Simulation summary

β-Si3N4(0001) functionalized with NH2 at 6.0/nm² and NH at 6.0/nm², loss peak (mostly the C-H stretch of CH2 bonded to C and N) in the infrared difference spectrum (after less before, reacting groups only, field normal to the surface, 20 cm-1 line width) of the step N-Hf(NH2)(NEtMe)2* + NH3 → N-Hf(NH2)2(NEtMe)* + HNEtMe (earlier: Hf(NEtMe)4 binds at N-H and loses NEtMe as HNEtMe, then NH3 replaces the grafted group's NEtMe with NH2, releasing HNEtMe), cell area 1.5 nm²
functional: r²SCAN+rVV10
remark: not checked against measurements; the product may have lower forms
IR int. loss (normalized per cell, height-matched single line): 9.6 km/mol

h-BN (P63/mmc), O_N-B_N complex, experimental lattice constants, q = +1
functional: DFT-r2SCAN
remark: such values missed their lab check, which had only other elements
B 1s XPS binding energy shift from the pristine host (initial-state approximation, one atom 4.0 Å away from the defect center): 1.15 eV